{"compound": "GaAlN2", "space_group": "P3m1", "system": "+2% uniaxial strain along [0001], other dimensions held", "method": "PBE+D3(BJ)", "mean electron effective mass [m_e]": 0.23}
{"compound": "SnZrPb2O6", "space_group": "R3m, no. 160", "method": "mBJ", "mean electron effective mass [m_e]": 0.39}
{"compound": "Y2TaSbO8", "space_group": "Cm", "method": "r²SCAN", "remark": "doubtful", "mean electron effective mass [m_e]": 1.50}
{"compound": "Zr3PbBa2O9", "space_group": "P4/mmm, no. 123", "system": "pressure: 5 GPa", "method": "PBE", "remark": "doubtful", "mean electron effective mass [m_e]": 0.59}
{"compound": "AlB3N4", "space_group": "Imm2, no. 44", "method": "PBEsol+D3(BJ)", "mean electron effective mass [m_e]": 0.62}
{"compound": "MoSeTe", "space_group": "R3m, no. 160", "method": "LDA (VWN)", "mean electron effective mass [m_e]": 0.49}
{"compound": "Tl2Ag2SnS4", "space_group": "Ibam", "method": "PBEsol", "mean electron effective mass [m_e]": 0.32}
{"compound": "ordered W0.75Mo0.25Te2", "space_group": "P-6m2, no. 187", "system": "+2.4% strain applied along the [11-20] axis", "method": "r2SCAN+rVV10", "remark": "doubtful", "mean electron effective mass [m_e]": 0.50}
{"compound": "Sn2S3Se", "space_group": "Cm", "system": "+2.4% biaxial strain in the (100) plane", "method": "BLYP+D3(BJ)", "remark": "doubtful", "mean electron effective mass [m_e]": 0.35}
{"compound": "SnC3O8", "space_group": "C2, no. 5", "method": "WC", "mean electron effective mass [m_e]": 0.70}
{"compound": "anatase HfO2", "system": "(001) in-plane biaxial strain of +1%", "method": "PBEsol", "mean electron effective mass [m_e]": 0.57}
{"compound": "SnSi2O6", "space_group": "C222", "method": "r²SCAN", "mean electron effective mass [m_e]": 0.62}